{"formula": "Sn2O3", "sg": "R-3, no. 148", "case": "ε_biax = -1.2% in the (0001) plane", "xc": "ωB97X", "calculated band gap [eV]": 7.2}
{"formula": "BaCa2LaIr", "sg": "P4/mmm, no. 123", "xc": "MACE-MPA-0 (machine-learned potential)", "volume [Å³/atom]": 38}
{"formula": "Sr2CaSnTe4", "sg": "P2/m, no. 10", "xc": "DFT-HSE06", "calculated band gap [eV]": 2.3}
{"formula": "ordered ZrTe0.75Se1.25", "sg": "Cm, no. 8", "xc": "optB88-vdW", "remark": "doubtful: it includes the strain energy of another functional's geometry", "energy of mixing from ZrTe2 and ZrSe2 in the P-3m1 structure [meV/atom]": 10.15}
{"formula": "FeRhCoSi", "sg": "F-43m", "xc": "r²SCAN+rVV10", "density of states within about 0.2 eV of the Fermi level [states/eV per atom]": 0.657, "mean Fermi velocity [10⁵ m/s]": 3.511, "spin polarisation near the Fermi level [%]": -52.55, "largest spin moment on one atom [μB]": 3.221}
{"formula": "LuIn4GaN6", "sg": "C2/m, no. 12", "xc": "RS-DDH", "calculated band gap [eV]": 0.9}
{"formula": "Sb2Te3", "sg": "P2_1/m, no. 11", "xc": "PBEsol+D3(BJ)", "remark": "doubtful: it includes the strain energy of another functional's geometry", "formation energy [eV/atom]": 0.0, "experimental value": "Sb2Te3 (rhombohedral, R-3m): formation enthalpy -56.5 kJ/mol (298 K)"}
{"formula": "InCu4Sn", "sg": "F-43m, no. 216", "xc": "AM05+SOC", "density of states within about 0.2 eV of the Fermi level [states/eV per atom]": 0.235}
{"formula": "BeZn4S4Te", "sg": "R3m, no. 160", "case": "ε_[11-20] = -3.6%, uniaxial", "xc": "DFT-r2SCAN", "calculated smallest direct gap [eV]": 0.421}
{"formula": "MgGeZn2SO3", "sg": "Pmm2", "xc": "DFT-PBEsol", "mean electronic relative permittivity": 4.500, "long-wavelength refractive index (mean over directions)": 2.121}
{"formula": "NaLi5O6", "sg": "Cm", "xc": "DFT-PBEsol", "mean electronic relative permittivity": 2.844, "long-wavelength refractive index (mean over directions)": 1.687}
{"formula": "Mg2AgZn2Hg", "sg": "C2/m, no. 12", "case": "ε_biax = +2.25% in the (001) plane, all other strains zero", "xc": "WC", "calculated band gap [eV]": 0.0}
{"formula": "HfZr2SiC4", "sg": "P3m1, no. 156", "xc": "PET-OMAD-S (machine-learned potential)", "volume [Å³/atom]": 15}
{"formula": "ordered AlAs0.4Sb0.6", "sg": "R-3m, no. 166", "xc": "DFT-PBEsol", "remark": "without LO-TO splitting", "highest zone-center phonon [cm-1]": 285}
{"formula": "HfZn3Ga3", "sg": "R-3m, no. 166", "case": "in the VZn3Ga3 lattice", "xc": "HSEsol", "calculated band gap [eV]": 0.0}
{"formula": "TiLi2", "sg": "P6/mmm, no. 191", "xc": "DFT-r2SCAN", "resistivity times mean free path, ρλ (in the basal plane) [10⁻¹⁶ Ω m²]": 17.65, "resistivity times mean free path, ρλ (along c) [10⁻¹⁶ Ω m²]": 6.080}
{"formula": "Hf2MnN", "sg": "Cmcm, no. 63", "xc": "optB86b-vdW", "magnetic moment [μB/atom]": 0.8}
{"formula": "KScSe2", "sg": "R-3m", "case": "on the lattice of KScS2", "xc": "DFT-r2SCAN", "lowest optical phonon at the zone centre (negative if imaginary) [cm⁻¹]": 144.8, "mean electronic relative permittivity": 6.213, "long-wavelength refractive index (mean over directions)": 2.493, "birefringence (extraordinary less ordinary index)": -0.451}
{"formula": "MnIn4", "sg": "Im-3m, no. 229", "xc": "DFT-HSE06", "calculated band gap [eV]": 0.0}
{"formula": "In2Se5", "sg": "I4/m, no. 87", "xc": "DFT-r2SCAN", "volume [Å³/atom]": 28}
{"formula": "Ga2S5", "sg": "I4/m, no. 87", "xc": "DFT-PBEsol", "volume [Å³/atom]": 20}
{"formula": "LaScV2O8", "sg": "I-4m2, no. 119", "xc": "PET-MAD-S 1.6 (machine-learned potential)", "shear modulus (Hill average) [GPa]": 42.34, "Young's modulus (Hill average) [GPa]": 113.6, "highest zone-centre vibration of the computed cell [cm⁻¹]": 897.1, "energy of mixing from LaVO4 and ScVO4 in the I41/amd structure [meV/atom]": 58.57, "Poisson's ratio (Hill average)": 0.341, "longitudinal speed of sound in a polycrystal [km/s]": 6.428}
{"formula": "ScAgGa", "sg": "P-6m2, no. 187", "case": "+1.5% strain along [1-100], no Poisson relaxation", "xc": "DFT-HSE06", "calculated band gap [eV]": 0.0}
{"formula": "MgCd2Hg2Te5", "sg": "Imm2, no. 44", "xc": "MACE-MPA-0 (machine-learned potential)", "volume [Å³/atom]": 37}
{"formula": "YZnNS", "sg": "R-3m, no. 166", "xc": "r²SCAN+D3(BJ)", "lattice constant a [Å]": 3.680, "lattice constant c [Å]": 35.62, "density [g/cm³]": 4.779, "mean distance to the nearest neighbour [Å]": 2.333}
{"formula": "TiTa3Nb2N6", "sg": "R32, no. 155", "xc": "optB86b-vdW", "volume [Å³/atom]": 10}
{"formula": "ordered Ga0.25Al0.75N", "sg": "R-3m, no. 166", "case": "ε_[1-100] = -0.75%, uniaxial", "xc": "DFT-r2SCAN", "lowest optical phonon at the zone centre (negative if imaginary) [cm⁻¹]": 152.9, "mean lattice thermal conductivity at 300 K [W/(m K)]": 22.19, "lattice thermal conductivity across the c axis at 300 K [W/(m K)]": 26.47, "lattice thermal conductivity along the c axis at 300 K [W/(m K)]": 13.62, "mean lattice thermal conductivity at 300 K with a single isotope of each element [W/(m K)]": 22.35}
{"formula": "V2MnFe", "sg": "Fm-3m", "xc": "DFT-r2SCAN", "remark": "doubtful", "formation energy [eV/atom]": -0.2}
{"formula": "ordered Hf0.5Ti0.5Te2", "sg": "P2/m, no. 10", "case": "external pressure of 1.5 GPa", "xc": "HSE06+D3(BJ)", "lowest optical phonon at the zone centre (negative if imaginary) [cm⁻¹]": 79.80}
{"formula": "MgHgZn2Te4", "sg": "I-4, no. 82", "xc": "DFT-r2SCAN", "electron effective mass [m_e]": 0.11}
{"formula": "FrCsAt2", "sg": "P4/mmm, no. 123", "case": "ε_biax = +1.6% in the (001) plane", "xc": "DFT-HSE06", "calculated smallest direct gap [eV]": 3.455}
{"formula": "Sc8Si5C", "sg": "I-4, no. 82", "xc": "r²SCAN+D3(BJ)", "formation energy [eV/atom]": -0.7}